Computed values

compound, case, theory, remark, result
glassy In2O3, "In atom (bonded to 5 O at 2.03 to 2.17 Å), defect-free, quenched sample 5", r²SCAN with semicore states, "such values missed their lab check, which had only other elements; a learned potential made the glass", ¹¹⁵In nuclear quadrupole coupling constant (C_Q) 175 MHz
amorphous ternary oxide containing indium and gallium in a mole ratio of 2 to 1, "In atom (bonded to 6 O at 2.16 to 2.39 Å), defect-free, quenched sample 8", LAK on r²SCAN geometries, "such values missed their lab check, which had only other elements; a learned potential made the glass", ¹¹⁵In nuclear quadrupole coupling constant (C_Q) 185 MHz
amorphous ternary oxide containing indium and gallium in a mole ratio of 3 to 1, "In atom (bonded to 5 O at 2.07 to 2.21 Å), defect-free, quenched sample 8", r²SCAN with semicore states, "such values missed their lab check, which had only other elements; a learned potential made the glass", ¹¹⁵In nuclear quadrupole coupling constant (C_Q) 233 MHz
amorphous ternary oxide containing indium and zinc in a mole ratio of 1 to 1, "In atom (bonded to 5 O; 2.72 Å from the defect) at interstitial H (charge +1; as a hydroxyl; nearest metals Zn at 2.5 Å, Zn at 2.5 Å, Zn at 2.5 Å, In at 2.7 Å and In at 2.8 Å)", LAK on r²SCAN geometries, "such values missed their lab check, which had only other elements; a learned potential made the glass; includes a lasting rearrangement of the glass", ¹¹⁵In nuclear quadrupole coupling constant (C_Q) 199 MHz
amorphous ternary oxide containing indium and zinc in a mole ratio of 5 to 1, "In atom (with a share of the trapped electrons; neighbours O at 2.13, 2.27, 2.31, 2.34 and 2.49 Å; nearest metal Zn at 2.78 Å; 1.79 Å from the defect) at an O vacancy with one H 2.3 Å away (charge -1; as H on metal; the missing O was bonded to 1 In and 2 Zn; the metals nearest to the vacant site are Zn at 1.5 Å, Zn at 1.6 Å, In at 1.8 Å, In at 3.0 Å and In at 3.7 Å)", HSE06 on r²SCAN geometries, "such values missed their lab check, which had only other elements; a learned potential made the glass; it may ionize in a larger cell; metals trap two of the electrons, and in HSE06 such forms are almost never as stable as charge +1", ¹¹⁵In nuclear quadrupole coupling constant (C_Q) -332 MHz; electric-field-gradient (EFG) asymmetry η 0.21
amorphous ternary oxide containing indium and zinc in a mole ratio of 2 to 1, "In atom (bonded to 6 O at 2.13 to 2.32 Å), defect-free, quenched sample 6", LAK on r²SCAN geometries, "such values missed their lab check, which had only other elements; a learned potential made the glass", ¹¹⁵In nuclear quadrupole coupling constant (C_Q) -173 MHz
a-In–Ga–Zn–O with cation ratio In:Ga:Zn = 3:2:1, "In atom (bonded to 6 O at 2.07 to 2.29 Å) (the higher in coupling of 2 such), defect-free, quenched sample 5", LAK on r²SCAN geometries, "such values missed their lab check, which had only other elements; a learned potential made the glass", ¹¹⁵In nuclear quadrupole coupling constant (C_Q) -221 MHz